compound	symmetry	case	functional	result
ordered CdS0.25Te0.25Se0.5	Pm	-	Stillinger-Weber (force field)	volume 28.4 Å³/atom
WTiMo2S8	P-6m2	neutral H interstitial, 36-atom cell, from the pure elements	rev-vdW-DF2	formation enthalpy 1.40 eV